Q: What does ωB97X-D3(BJ) give for the transition state of the gas-phase protolysis Ru(dmpd)2 + HCOOH → Ru(HCOO)(dmpd) + Hdmpd (singlet path; Hdmpd: 2,4-dimethyl-1,3-pentadiene, dmpd: 2,4-dimethylpentadienyl)?
A: The H-C distance (forming bond) is 1.46 Å and the Mayer bond order of the forming H-C bond is 0.40.

Task: estimate the RPBE-D3//r2SCAN+rVV10 result for SiH2Cl2/Si(111):CH3, with each top-layer Si bonded to a single CH3 (associative (non-dissociative) adsorption at 0.87 nm⁻²) (remark: not checked against measurements).
Answer: adsorption energy E_ads (negative = exothermic) -0.25 eV

Task: estimate the harmonic transition-state theory on r2SCAN+rVV10//rev-vdW-DF2 result for the reaction MoH2Cp2* → MoH2(cyclo[CCHCHCHCH])(Cp)* + H* on Si-terminated tetragonal MoSi2(112) precovered with 15.7 Si per nm² (1.65 nm² of surface per periodic cell) (remark: the same calculation in rev-vdW-DF2 missed its lab check on clean surfaces' barriers; the surface itself rearranges; the layer rearranges into a lower form than its reference; an adsorbed state may be short-lived; the barrier may be far too high, as the path may not begin at the reactant's lowest pose; the search may have missed a lower arrangement of the layer; the layer is metastable; may be too fast, as any rise to the separated fragments isn't counted).
Answer: log10 kf(200 °C) in s⁻¹ -8.8, log10 kf(300 °C) in s⁻¹ -4.9 and log10 kf(400 °C) in s⁻¹ -2.1

Task: estimate the LAK on r2SCAN geometries result for an O atom (of a hydroxyl; neighbours Ga at 1.89 Å (which has 4 O), Zn at 2.01 Å (5 O); H at 0.971 Å; 0.97 Å from the defect) at interstitial H (charge +1; as a hydroxyl; nearest metals Zn at 2.2 Å, Ga at 2.4 Å, In at 2.7 Å, Ga at 2.8 Å and In at 2.9 Å) in non-crystalline InGaZnO4 (remark: such values missed their lab check; a learned potential made the glass).
Answer: ¹⁷O quadrupole coupling C_Q (eQV_zz/h) -6.67 MHz and quadrupolar asymmetry parameter ηQ 0.45